Simulation summary

CdAt2 (P-3m1, No. 164) / r²SCAN + spin-orbit coupling / VB spin splitting: 0.00 meV / valence-band spin-splitting constant: 0.00 eV Å / conduction-band spin splitting: 0.00 meV / linear spin-splitting coefficient of the conduction band: 0.00 eV Å
CsPdHBr6 (P-1, No. 2) / r²SCAN + spin-orbit coupling / VB spin splitting: 0.00 meV / valence-band spin-splitting constant: 0.00 eV Å / conduction-band spin splitting: 0.00 meV / linear spin-splitting coefficient of the conduction band: 0.00 eV Å
InTa7O19 (P-6c2, No. 188) / r²SCAN + spin-orbit coupling / VB spin splitting: 0.00 meV / conduction-band spin splitting: 0.00 meV
KYCdSe3 (Cmcm) / r²SCAN + spin-orbit coupling / VB spin splitting: 0.00 meV / valence-band spin-splitting constant: 0.00 eV Å / conduction-band spin splitting: 0.00 meV / linear spin-splitting coefficient of the conduction band: 0.00 eV Å
Cs2NaPCl6 (Fm-3m, No. 225) / r²SCAN + spin-orbit coupling / VB spin splitting: 0.00 meV / valence-band spin-splitting constant: 0.00 eV Å / conduction-band spin splitting: 0.00 meV / linear spin-splitting coefficient of the conduction band: 0.00 eV Å
Rb2TlInO4 (P2/m, No. 10) / r²SCAN + spin-orbit coupling / VB spin splitting: 0.00 meV / valence-band spin-splitting constant: 0.00 eV Å / conduction-band spin splitting: 0.00 meV / linear spin-splitting coefficient of the conduction band: 0.00 eV Å
C10H7BF2N2O2 (P-1, No. 2) / r²SCAN + spin-orbit coupling / VB spin splitting: 0.00 meV / valence-band spin-splitting constant: 0.00 eV Å / conduction-band spin splitting: 0.00 meV / linear spin-splitting coefficient of the conduction band: 0.00 eV Å
LaTiO3Br (C2/m, No. 12) / r²SCAN + spin-orbit coupling / VB spin splitting: 0.00 meV / valence-band spin-splitting constant: 0.00 eV Å / conduction-band spin splitting: 0.00 meV / linear spin-splitting coefficient of the conduction band: 0.00 eV Å
Mg2CoH5 (I4mm) / r²SCAN + spin-orbit coupling / VB spin splitting: 0.00 meV / valence-band spin-splitting constant: 0.11 eV Å / conduction-band spin splitting: 0.00 meV
KY2CuBr8 (P-1, No. 2) / r²SCAN + spin-orbit coupling / VB spin splitting: 0.00 meV / valence-band spin-splitting constant: 0.00 eV Å / conduction-band spin splitting: 0.00 meV / linear spin-splitting coefficient of the conduction band: 0.00 eV Å
TlPHS3 (C2/m) / r²SCAN + spin-orbit coupling / VB spin splitting: 0.00 meV / valence-band spin-splitting constant: 0.00 eV Å / conduction-band spin splitting: 0.00 meV / linear spin-splitting coefficient of the conduction band: 0.00 eV Å
MgB2H6 (P1) / r²SCAN + spin-orbit coupling / VB spin splitting: 0.00 meV / conduction-band spin splitting: 0.00 meV
Rb2PbCl4F2 (C2/m, No. 12) / r²SCAN + spin-orbit coupling / VB spin splitting: 0.00 meV / valence-band spin-splitting constant: 0.00 eV Å / conduction-band spin splitting: 0.00 meV / linear spin-splitting coefficient of the conduction band: 0.00 eV Å
C10H12N4O2SZn (P-1, No. 2) / r²SCAN + spin-orbit coupling / VB spin splitting: 0.00 meV / valence-band spin-splitting constant: 0.00 eV Å / conduction-band spin splitting: 0.00 meV / linear spin-splitting coefficient of the conduction band: 0.00 eV Å
Zn3SbI3 (Pm, No. 6) / r²SCAN + spin-orbit coupling / VB spin splitting: 10 meV / valence-band spin-splitting constant: 0.50 eV Å / conduction-band spin splitting: 5 meV / linear spin-splitting coefficient of the conduction band: 0.26 eV Å
NaLi2AsF6 (R3, No. 146) / r²SCAN + spin-orbit coupling / VB spin splitting: 2 meV / conduction-band spin splitting: 6 meV / linear spin-splitting coefficient of the conduction band: 0.08 eV Å
AuScS2 (R-3m, No. 166) / r²SCAN + spin-orbit coupling / VB spin splitting: 0.00 meV / valence-band spin-splitting constant: 0.00 eV Å / conduction-band spin splitting: 0.00 meV / linear spin-splitting coefficient of the conduction band: 0.00 eV Å
CsF·2H2O (Pmc21, No. 26) / r²SCAN + spin-orbit coupling / VB spin splitting: 11 meV / valence-band spin-splitting constant: 0.06 eV Å / conduction-band spin splitting: 0.00 meV
R-31 (CH2ClF) (P21, No. 4) / r²SCAN + spin-orbit coupling / VB spin splitting: 6 meV / conduction-band spin splitting: 0.00 meV
C9H7Cl2NO (P-1, No. 2) / r²SCAN + spin-orbit coupling / VB spin splitting: 0.00 meV / valence-band spin-splitting constant: 0.00 eV Å / conduction-band spin splitting: 0.00 meV / linear spin-splitting coefficient of the conduction band: 0.00 eV Å
tricalcium tungstate (Ca3WO6) (R-3, No. 148) / r²SCAN + spin-orbit coupling / VB spin splitting: 0.00 meV / valence-band spin-splitting constant: 0.00 eV Å / conduction-band spin splitting: 0.00 meV / linear spin-splitting coefficient of the conduction band: 0.00 eV Å
cesium sulfamate (CsNH2SO3) (P21/c, No. 14) / r²SCAN + spin-orbit coupling / VB spin splitting: 0.00 meV / valence-band spin-splitting constant: 0.00 eV Å / conduction-band spin splitting: 0.00 meV / linear spin-splitting coefficient of the conduction band: 0.00 eV Å
Bi4V2O11 (P21/c, No. 14) / r²SCAN + spin-orbit coupling / VB spin splitting: 0.00 meV / valence-band spin-splitting constant: 0.00 eV Å / conduction-band spin splitting: 0.00 meV / linear spin-splitting coefficient of the conduction band: 0.00 eV Å
YCuMgTe3 (P21/m) / r²SCAN + spin-orbit coupling / VB spin splitting: 0.00 meV / valence-band spin-splitting constant: 0.00 eV Å / conduction-band spin splitting: 0.00 meV / linear spin-splitting coefficient of the conduction band: 0.00 eV Å
sodium hydrogen fluoride (NaHF2) (Pnnm, No. 58) / r²SCAN + spin-orbit coupling / VB spin splitting: 0.00 meV / valence-band spin-splitting constant: 0.00 eV Å / conduction-band spin splitting: 0.00 meV / linear spin-splitting coefficient of the conduction band: 0.00 eV Å
Sr3Ce2ZrP6 (C2/m) / r²SCAN + spin-orbit coupling / VB spin splitting: 0.00 meV / valence-band spin-splitting constant: 0.00 eV Å / conduction-band spin splitting: 0.00 meV / linear spin-splitting coefficient of the conduction band: 0.00 eV Å
AuGaS2 (I-42d, No. 122) / r²SCAN + spin-orbit coupling / VB spin splitting: 24 meV / valence-band spin-splitting constant: 0.42 eV Å / conduction-band spin splitting: 0.00 meV / linear spin-splitting coefficient of the conduction band: 0.39 eV Å
Cs2Ag2PbF6 (C2/m, No. 12) / r²SCAN + spin-orbit coupling / VB spin splitting: 0.00 meV / valence-band spin-splitting constant: 0.00 eV Å / conduction-band spin splitting: 0.00 meV / linear spin-splitting coefficient of the conduction band: 0.00 eV Å
ferroelectric CDA / r²SCAN + spin-orbit coupling / VB spin splitting: 0.00 meV / conduction-band spin splitting: 0.00 meV
C24H37AuCl4O10 (P-1, No. 2) / r²SCAN + spin-orbit coupling / VB spin splitting: 0.00 meV / valence-band spin-splitting constant: 0.00 eV Å / conduction-band spin splitting: 0.00 meV / linear spin-splitting coefficient of the conduction band: 0.00 eV Å
CdSbO2Cl (P21/m, No. 11) / r²SCAN + spin-orbit coupling / VB spin splitting: 0.00 meV / valence-band spin-splitting constant: 0.00 eV Å / conduction-band spin splitting: 0.00 meV / linear spin-splitting coefficient of the conduction band: 0.00 eV Å
C13H9BrN2 (P-1, No. 2) / r²SCAN + spin-orbit coupling / VB spin splitting: 0.00 meV / valence-band spin-splitting constant: 0.00 eV Å / conduction-band spin splitting: 0.00 meV / linear spin-splitting coefficient of the conduction band: 0.00 eV Å